Calculated properties

2H-MoSe2 (space group P63/mmc), neutral Mo vacancy, 24-atom cell, Mo-rich / r²SCAN (remark: doubtful: it includes the strain energy of another functional's geometry) / formation enthalpy: 5.60 eV
CsBi (space group P21/c), neutral interstitial cesium (Cs_{i}), 32-atom cell, Cs-rich / r2SCAN+rVV10 (remark: doubtful: it includes the strain energy of another functional's geometry) / formation enthalpy: 0.13 eV
B20 rhodium germanide (space group P213), neutral germanium vacancy (VGe), 32-atom cell, Rh-rich / MACE-MPA-0 (machine-learned potential) / formation enthalpy: 0.22 eV
MgB2TiO6 (space group R-3), neutral B vacancy, 40-atom cell, from the pure elements / vdW-DF-C09 (remark: doubtful: it includes the strain energy of another functional's geometry) / formation enthalpy: 10.40 eV
Hf3TiS8 (space group P2/m), neutral Ti interstitial, 24-atom cell, from the pure elements / PBE+D3(BJ) (remark: doubtful) / formation enthalpy: -2.34 eV
Sn3SeTe2 (space group P-3m1), neutral Se interstitial, 24-atom cell, from the pure elements / PET-MAD-S 1.6 (machine-learned potential) / formation enthalpy: 1.50 eV
Ge7C (space group C2/m), neutral C interstitial, 32-atom cell, C-rich / r2SCAN+rVV10 (remark: doubtful: it includes the strain energy of another functional's geometry) / formation enthalpy: 2.89 eV
PtPdTe2S2 (space group Pm), neutral sulfur vacancy (VS) (next to 2 Pd and 1 Pt), 24-atom cell, from the pure elements / PBE+D3(BJ) / formation enthalpy: 1.58 eV
HfZrCN (space group R3m), neutral hafnium vacancy (VHf), 28-atom cell, from the pure elements / r²SCAN (remark: doubtful: it includes the strain energy of another functional's geometry) / formation enthalpy: 5.42 eV
SnSi11 (space group R3), neutral silicon vacancy (VSi) (site 7 of 7), 24-atom cell, Si-rich / LDA / formation enthalpy: 3.61 eV
ScInSi2O7 (space group C2), neutral In interstitial, 33-atom cell, from the pure elements / PET-OMat-S+D3(BJ) (machine-learned potential) / formation enthalpy: 4.05 eV
W2MoGe2Si4 (space group Imm2), neutral tungsten vacancy (VW), 27-atom cell, from the pure elements / TPSS (remark: doubtful: it includes the strain energy of another functional's geometry) / formation enthalpy: 2.99 eV
InAlP2 (space group R3m), neutral aluminum vacancy (VAl) (site 3 of 4), 48-atom cell, from the pure elements / GGA-PBE / formation enthalpy: 4.87 eV
HfZrGe2O8 (space group I-4), neutral Li interstitial, 24-atom cell, from the pure elements / GGA-PBE / formation enthalpy: 1.30 eV
In4PAs3 (space group R3m), neutral antisite phosphorus on the arsenic sublattice (PAs) (site 1 of 3), 32-atom cell, from the pure elements / PET-OMat-S (machine-learned potential) / formation enthalpy: 0.03 eV
TiCuAl4 (space group I-4m2), neutral N interstitial, 24-atom cell, from the pure elements / GGA-PBE / formation enthalpy: -0.15 eV